DFT results

r²SCAN gives tetragonal NaAlGe (space group P4/nmm, No. 129) a reflectance (450 nm) of 53 %, a reflectance (550 nm) of 43 %, a reflectance (633 nm) of 39 % and a reflectance (650 nm) of 39 %.
r²SCAN predicts that tetragonal PdPt5As (space group P4/mmm, No. 123) has a plasma frequency of 5.66 eV, a rms Fermi velocity of 5.06 ×10⁵ m/s, a resistivity times mean free path of 8.82 ×10⁻¹⁶ Ω m², a lowest plasma frequency of 5.51 eV, a highest plasma frequency of 5.73 eV and a resistivity times mean free path along best axis of 8.70 ×10⁻¹⁶ Ω m².
r²SCAN predicts that monoclinic CsRb2KV2O7 (space group C2/m, No. 12) has a nearest neighbours (V–O) of 1.68 Å, a nearest neighbours (K–O) of 2.65 Å, a nearest neighbours (Rb–O) of 2.85 Å and a nearest neighbours (Cs–O) of 2.88 Å.
r²SCAN gives rhombohedral Mg3Pd2Ga7 (space group R-3m, No. 166) a colour CIELAB (L*) of 87, a colour CIELAB (a*) of 1, a colour CIELAB (b*) of 0.00 and a colour CIELAB (C*) of 1.